Within DFT-HSE06, Y_Si in beta-Si3N4 in P6_3/m, no. 176 (lowest formation energy configuration for each q) (remark: not checked against measurements) is found to have an Ω_rel at q = 0 of 17.3 Å^3.
Within HSE06-D3(BJ)//r2SCAN+rVV10, the reaction Ti(HCOO)2* + HCOOH(g) → Ti(HCOO)3* + H* (on O) at a top Ti atom (originally bonded to 5 O) on bare anatase TiO2(101) (1.55 nm² cell) (remark: not checked against measurements; a state may be metastable) is found to have a reaction energy ΔE for taking up the ligand of -0.68 eV.
loss of one Br atom from adsorbed AlBrI to the surface, forming AlI* and Br*, on Al-terminated Al3Ti(110) was studied in r2SCAN+rVV10//rev-vdW-DF2 (remark: the same calculation in rev-vdW-DF2 missed its lab check), where its reaction barrier measured from the adsorbed reactant equals 0.38 eV.
gaseous Ge(SiH3)2 (name: bis(silyl)germanium) was studied in ωB97X-D3(BJ), where its Ge(center)–Si(ligand) distance equals 2.412 Å and its θ(Si–Ge–Si) equals 86 degrees.
The reaction PhSH → SPh* + H* (by S-H scission, opening one of the surface's Si-O bonds; PhSH = benzenethiol) on amorphous SiO2 with 4.1 OH per nm² (1.45 nm² cell) was studied in optB88-vdW//r2SCAN+rVV10 (remark: r2SCAN+rVV10 missed its lab check on barriers; one patch of a glass that a learned potential made; the slab has a lower form), where its reaction barrier from the adsorbed state equals 1.64 eV and its TS energy relative to separated reactants equals 0.47 eV.
the gas-phase dissociative electron attachment e⁻ + CrMe2 → CrMe + CH3⁻ was studied in PBE0-D3(BJ)//ωB97X-D3(BJ) (remark: not checked against measurements), where its 0 K thermochemical threshold energy equals 2.01 eV.
Within r2SCAN+rVV10//rev-vdW-DF2, the reaction Ta(CH3O)5(g) + 2 SiH4(g) → TaSi2(s) + 5 CO(g) + 23/2 H2(g) (remark: this method missed its lab check, putting depositions too far uphill) is found to have a reaction energy without zero-point or thermal corrections of 11.14 eV, a ΔG_rxn (200 °C, each gas at 1 bar) of 1.10 eV, a ΔG_rxn (300 °C, each gas at 1 bar) of -0.58 eV and a ΔG_rxn (400 °C, each gas at 1 bar) of -2.28 eV.
Within rev-vdW-DF2, the N/Mo(110) penetration TS (adsorbed nitrogen at 5.3 atoms per nm² (3 per cell), only the most loosely bound atom going subsurface, between its most favorable sites on the surface and at most 2.15 Å below it) is found to have a N local-mode frequency, lower of two normal to the migration path, host frozen of 417 1/cm and a N vib. freq. (fixed host, higher of 2 modes ⊥ to path) of 670 1/cm.
Within transition-state theory on r2SCAN-D4//PBE0-D3(BJ), the gas-phase reaction TaI5 + H2O → TaI4(OH) + HI (remark: not checked against measurements; the barrier from the reactants' complex may be much higher) is found to have a log10(k_obs/s⁻¹) under pseudo-first-order conditions, 100 Pa co-reactant, 200 °C of 2.0, a log10(k_obs/s⁻¹) under pseudo-first-order conditions, 100 Pa co-reactant, 300 °C of 2.1 and a log10(k_obs/s⁻¹) under pseudo-first-order conditions, 100 Pa co-reactant, 400 °C of 2.2.
one Sc atom on a perfect hexagonal SiO2 bilayer sheet without a substrate was studied in HSE06+rVV10 on r2SCAN+rVV10 geometries (remark: not checked against measurements; assumes that the spin changes freely), where its penetration barrier through the sheet from the landing site equals 1.19 eV.
Within DFT-r2SCAN, vanadium replacing Ga in beta-Ga2O3 in C2/m, no. 12 (charge state +2, at the Ga site coordinated by 4 O at 1.84–1.87 Å) is found to have an avg. Bader charge (4 O sites, 1.7 Å from defect center) of -1.10 e, an avg. Bader charge (2 Ga sites, 3.1 Å from defect center) of 1.92 e, an avg. Bader charge (3 O sites, 3.3 Å from defect center) of -1.29 e, an avg. Bader charge (3 Ga sites, 3.4 Å from defect center) of 2.00 e and an avg. Bader charge (3 O sites, 3.4 Å from defect center) of -1.29 e.
Within DFT-PBEsol, the band of the rock of CH3 bonded to Si (the highest in wavenumber of 3 such; 3 modes per cell) at the reacting site after the step O-H* + SiMe3(NMe2) → O-SiMe3* + HNMe2 on Ge(100)-(2×1) surface made up of H–Ge–Ge–OH dimers with all OH groups on one side of the row (in-plane cell area of 1.3 nm²) (remark: not checked against measurements; the product may have lower forms; rough, from few k-points) is found to have an infrared band strength per cell, summed over the two in-plane axes of 240 km/mol.
a free-standing (101) film of 12 cation layers cut from polar orthorhombic (Pca21) Hf0.5Zr0.5O2 (polar axis c, Hf and Zr in alternate planes, bare) was studied in r2SCAN+rVV10 (remark: not checked against measurements; it may have no barrier to the lower form; only metastable), where its effective coordination number (ECoN) of cation layer 1 from the positive polar face equals 5.2, its effective coordination number (ECoN) of cation layer 2 from the positive polar face equals 6.6, its effective coordination number (ECoN) of cation layer 3 from the positive polar face equals 6.7, its effective coordination number (ECoN) of cation layer 4 from the positive polar face equals 6.6, its effective coordination number (ECoN) of cation layer 5 from the positive polar face equals 6.6 and its effective coordination number (ECoN) of cation layer 6 from the positive polar face equals 6.5.
Within scalar-relativistic MP2, a free pair of neutral krypton and antimony atoms (ΔE = E_pair − ΣE_atom, lowest electronic state identified) (remark: not checked against measurements) is found to have an interatomic potential energy U(r) at r = 2.6 Å of 1.668 eV, an interatomic potential energy U(r) at r = 2.8 Å of 0.937 eV, an interatomic potential energy U(r) at r = 3 Å of 0.514 eV, an interatomic potential energy U(r) at r = 3.25 Å of 0.228 eV, an interatomic potential energy U(r) at r = 3.5 Å of 0.090 eV and an interatomic potential energy U(r) at r = 3.75 Å of 0.025 eV.
the step Rh(CH2CHCH2)3* + O* → Rh(CH2CHCH2)2(CH2CHCH)* + OH* on Rh(111) with a preadsorbed O coverage of 5.1 nm⁻² (in-plane cell area 1.57 nm²) was studied in harmonic transition-state theory on rev-vdW-DF2 (remark: this method missed its lab check on clean surfaces' barriers; may be too fast, as any rise to the separated fragments isn't counted), where its 200 °C forward rate constant per site at unit coverages, log10(k/s⁻¹) equals 6.5, its 300 °C forward rate constant per site at unit coverages, log10(k/s⁻¹) equals 7.6 and its 400 °C forward rate constant per site at unit coverages, log10(k/s⁻¹) equals 8.4.
The reaction O-SiMe3* + AlMe3 → O-AlMe2* + SiMe4 (inhibitor's displacement; following O-H* + SiMe3(NMe2) → O-SiMe3* + HNMe2; the grafted Si is bonded to one O of the surface) on α-Al2O3(0001), hydroxylated, 15.3 bridging OH groups/nm² (A = 1.37 nm² per surface cell) was studied in r2SCAN+rVV10 (remark: not checked against measurements), where its adsorption energy of the reactant before it reacts (negative values mean binding) equals -0.67 eV and its reaction energy at the most stable site found, from separated reactants to separated products equals -1.39 eV.
the gas-phase ion-pair formation e⁻ + HfCpCl2 → HfCl2⁺ + Cp⁻ + e⁻ was studied in r2SCAN-D4//ωB97X-D3(BJ) (remark: not checked against measurements), where its 0 K thermochemical threshold energy equals 10.35 eV.
the bond-breaking step that turns adsorbed AlHCl into adsorbed AlCl plus hydrogen adatom on Al/Rh-terminated RhAl(110) was studied in harmonic transition-state theory on rev-vdW-DF2 (remark: this method missed its lab check on barriers; a bond is so stretched that an adsorbate may be little more than its pieces), where its 200 °C forward rate constant, log10(k/s⁻¹) equals 13.0, its 300 °C forward rate constant, log10(k/s⁻¹) equals 13.1 and its 400 °C forward rate constant, log10(k/s⁻¹) equals 13.1.
An O atom (bonded to 1 In, 1 Ga and 1 Zn at 1.80 to 2.22 Å) in InGaZnO4 quenched into the amorphous state at 270 K ps⁻¹ (quenched sample no. 8, free of defects) was studied in HSE06 on r2SCAN geometries (remark: such values missed their lab check; a learned potential made the glass), where its ¹⁷O quadrupolar coupling constant C_Q equals 5.50 MHz.
Within r2SCAN+rVV10, an unsupported 6-cation-layer ZrO2 (100) slab cleaved from the monoclinic P21/c phase (unpassivated) (remark: not checked against measurements) is found to have an average Bader charge per cation in cation layer 1 from each surface, both sides averaged of 2.58 e, an average Bader charge per cation in cation layer 2 from each surface, both sides averaged of 2.66 e and an average Bader charge per cation in cation layer 3 from each surface, both sides averaged of 2.67 e.
An O atom (bonded to 3 Ga; 3.56 Å from the defect) at an O vacancy (charge 0; the missing O was bonded to 3 Ga; nearest metals Ga at 1.4 Å, Ga at 1.6 Å, Ga at 2.1 Å, Ga at 2.8 Å and Ga at 3.4 Å) in amorphous In-Ga-Zn oxide (In:Ga:Zn = 1:4:1) was studied in DFT-r2SCAN (remark: such values missed their lab check; a learned potential made the glass), where its ¹⁷O quadrupolar coupling constant C_Q equals 5.90 MHz and its EFG asymmetry parameter η equals 0.26.
the complexation reaction [Ru(H2O)6]³⁺ + C4H4O5²⁻ = [Ru(C4H4O5)(H2O)4]⁺ + 2 H2O in water (ligand, in any protonation state: L-malate) was studied in PBE0-D3(BJ)/SMD//B3LYP-D4 with no outer waters (remark: the same calculation in ωB97M-V/SMD missed its lab check; the method's mean absolute error on like measurements is 8.8 log units), where its log K for binding at 25 °C equals 29.6.
the gas-phase reaction Ir(EtCp)(chd) + H2 → IrH(chd) + EtCpH (chd: 1,3-cyclohexadiene) was studied in transition-state theory on CCSD(T)//PBE0-D3(BJ) (remark: not checked against measurements; the saddle lies below the separated products; oxidative addition wasn't searched), where its log10(k_obs/s⁻¹) under pseudo-first-order conditions, 100 Pa co-reactant, 200 °C equals -17.0, its log10(k_obs/s⁻¹) under pseudo-first-order conditions, 100 Pa co-reactant, 300 °C equals -12.2 and its log10(k_obs/s⁻¹) under pseudo-first-order conditions, 100 Pa co-reactant, 400 °C equals -8.8.
The reaction Zn(HCOO)2* + 2 H* (on O) → Zn vacancy holding 2 H + Zn(HCOO)2(g) at a top Zn atom (originally bonded to 3 O) on bare wurtzite ZnO(10-10) (1.34 nm² cell) was studied in ωB97M-V//r2SCAN+rVV10 (remark: not checked against measurements; a state may be metastable), where its desorption energy of the etching product equals 3.77 eV.